Calculated properties

compound; symmetry; system; method; remark; result
cuprous chromite (CuCrO2); C2/m, no. 12; neutral Cu-on-Cr antisite (Cu_Cr), 32-atom cell; optB88-vdW; -; "net spin moment of the cell 2.997 μB; largest spin moment on one atom 2.615 μB"
GaLa3O; C2/m, no. 12; (010) slab, 8.7 Å film; PBEsol; -; surface energy 0.87 J/m²
GaRh2LaGe; I4mm, no. 107; neutral Ga-on-Ge antisite (Ga_Ge), 25-atom cell; r²SCAN+SOC; -; density of states within about 0.4 eV of the Fermi level 0.470 states/eV per atom
SnCdAg2Se4; Pm, no. 6; -; r2SCAN; -; "lattice constant a 7.062 Å; lattice constant b 4.228 Å; lattice constant c 7.574 Å"
La2O; P4/mmm, no. 123; O-site P (P_O), 1 in 8; PBEsol; -; substitution energy 3.84 eV
GaPdY; Pnma, no. 62; (001) slab, 7.5 Å film; r²SCAN+SOC; -; density of states within about 0.2 eV of the Fermi level 0.683 states/eV per atom
Cu3Hf5; P4/mmm, no. 123; neutral N in an interstitial position (N_i), 32-atom cell; r2SCAN; -; density of states within about 0.4 eV of the Fermi level 0.731 states/eV per atom
NiIr3Si2; P-4m2, no. 115; Si-site As (As_Si), 1 in 8; optB86b-vdW; -; density of states within about 0.4 eV of the Fermi level 0.593 states/eV per atom
Sc6InS4; P21/m; -; r²SCAN+D3(BJ); -; density of states within about 0.4 eV of the Fermi level 0.552 states/eV per atom
CuRuSr2O6; R3, no. 146; -; r2SCAN; doubtful: the cell isn't fully relaxed; "density of states within about 0.4 eV of the Fermi level 0.420 states/eV per atom; spin polarisation near the Fermi level 37.10 %; largest spin moment on one atom 1.711 μB"
CoSrGe2; R-3m, no. 166; neutral Co vacancy (V_Co), 32-atom cell; r2SCAN; -; "mean outward shift of the defect site's first shell of neighbours 0.020 Å; largest shift of a host atom 0.062 Å"
InZnSc; P-62m, no. 189; (10-10) slab, 6.6 Å film; r2SCAN; -; work function 3.87 eV
CuPt2Y; P4/mmm, no. 123; Pt-site Ni (Ni_Pt), 1 in 16; SevenNet-l3i5 (machine-learned potential); -; substitution energy 1.22 eV
Nb3N; Pnma, no. 62; (100) slab, 8.2 Å film; vdW-DF-cx; -; density of states within about 0.2 eV of the Fermi level 0.658 states/eV per atom
CdCa2I6; P-31m, no. 162; isolated sheet, 2 layers; r²SCAN+D3(BJ); -; electron effective mass 0.65 electron masses
Zn4La4SiGe3; C2, no. 5; -; PBEsol; -; "longitudinal speed of sound in a polycrystal 4.811 km/s; transverse speed of sound in a polycrystal 2.907 km/s; elastic Debye temperature 340.9 K"
InSbSnS; R3m; -; r²SCAN+rVV10; -; formation energy -0.28 eV per atom
P2Se; P21/m, no. 11; -; vdW-DF; -; "theoretical widest gap near the Fermi level 0.265 eV; theoretical gap between filled and empty levels 0.265 eV"
Al4PtIr3; P4/mmm, no. 123; (110) slab, 6.2 Å film; HISS; doubtful: it includes the strain energy of another functional's geometry; surface energy 2.49 J/m²
GaSF; Pnnm, no. 58; -; r2SCAN; -; theoretical band gap 3.78 eV
Ta2ZrC3; I4/mmm, no. 139; -; r2SCAN; -; density of states within about 0.2 eV of the Fermi level 0.287 states/eV per atom
In7P4As2Sb; Cm, no. 8; P-site S (S_P) (site 3 of 4), 1 in 12; HSE06; -; theoretical gap between filled and empty levels 0.000 eV
AgSr8; I4/mmm, no. 139; (100) slab, 6.8 Å film; PBEsol; -; density of states within about 0.2 eV of the Fermi level 1.275 states/eV per atom
Zn3Pt12Nb; P4/mmm, no. 123; -; r²SCAN+rVV10; -; density of states within about 0.4 eV of the Fermi level 0.623 states/eV per atom